Q: What does DFT-PBEsol give for Nb11Mo intermetallic (Immm)?
A: The cell volume per atom is 17.3 Å3/atom.

Q: What does DFT (r2SCAN) give for Si3GeSn2 (P3m1) (-3% biaxial strain parallel to (0001))?
A: The cell volume per atom is 23.8 Å3/atom.

Q: What does DFT (r2SCAN) give for ScCrC2 (scandium chromium carbide) (P4/nmm)?
A: The cell volume per atom is 10.4 Å3/atom.

Q: What does r²SCAN+D4 give for RbMg4Sb3 (rubidium magnesium antimonide) (P4/mmm) (-0.5% uniaxial strain parallel to [001])?
A: The cell volume per atom is 30.8 Å3/atom.